Computed values

MoHfSi2 (Pbam, no. 55)
functional: r2SCAN
ρ_calc: 8.62 g cm⁻³
cohesive energy E_c: 5.93 eV per atom
density of states at the Fermi level: 0.391 per eV per atom

CsMg6Ti11Cd3ZnB30 (Cm)
functional: r2SCAN
V/N: 12.1 Å^3/atom

InTlNa2SeS3 (R3m, no. 160)
functional: r2SCAN
V/N: 22.3 Å^3/atom

Nb7Sn3O20 (C2/c, no. 15)
functional: r2SCAN
remark: the magnetic order is undecided
net spin moment: 0.03 μ_B/atom

Ga11AuBi12O48 (C2/m, no. 12)
functional: HSE06
V/N: 11.8 Å^3/atom

Co3NaSe3 (P6_3/m, no. 176)
functional: r2SCAN
V/N: 18.5 Å^3/atom

TcHg10SiSe4S8 (P1, no. 1)
functional: r2SCAN+rVV10
max. atomic moment: 2.97 μ_B
spontaneous magnetization: 0.00 T
energetic preference for ferromagnetism over the lowest-lying alternative ordering: -21 meV per magnetic atom

Au2Ti9Si2C6 (R-3m, no. 166)
functional: r2SCAN
net spin moment: 0.00 μ_B/atom

Pt3Pa (10-10) (P6_3/mmc, no. 194)
functional: r2SCAN
E_surf: 1.61 J/m^2

ZrTi3Ru4 (Im-3m)
functional: r2SCAN
net spin moment: 0.00 μ_B/atom

CaCu5Al7 (Imm2)
functional: r2SCAN
net spin moment: 0.00 μ_B/atom

Sr26Zn12HfO40 (Cm), (100) surface
functional: r2SCAN
E_surf: 0.82 J/m^2